Calculations on a C atom (in C4H13N2Sn; bonded to 3 H and N; one of 4 alike) of the adsorbed product of the step O-Sn(NMe2)3* → O-SnH(NMe2)2* + MeN=CH2 (earlier: Sn(NMe2)4 binds at O-H and loses NMe2 as HNMe2) on hydroxylated α-cristobalite SiO2(101) (single silanols, 4.9 OH/nm²) (adsorbate coverage of 0.61 per nm²) with HSE06 ΔSCF on r2SCAN+rVV10 geometries (remark: not checked against measurements; the product may have lower forms) yield a C 1s binding energy shift with respect to C bound to 3 H and one N in gas-phase TDMASn of 0.67 eV.
With r2SCAN ΔSCF on r2SCAN+rVV10 geometries, we obtain for a C atom (bonded to 3 H and N; one of 8 alike) of intact adsorbed Sn(NMe2)4 on amorphous HfO2 bearing 6.7 OH groups per square nanometer (adsorbate coverage of 0.84 per nm²) (remark: not checked against measurements; one small patch, and a learned potential made the glass; at best metastable, as a reacted form is lower; a bond of the surface opens) a C 1s binding energy shift with respect to C bound to 3 H and one N in gas-phase TDMASn of -0.52 eV, an initial-state contribution to ΔEB(C 1s), referenced to the C site with one N and 3 H neighbors in Sn[N(CH3)2]4(g) of 0.20 eV and a final-state (screening) part of the C 1s shift (relative to C bonded to 3 H and N in gaseous Sn(NMe2)4) of -0.72 eV.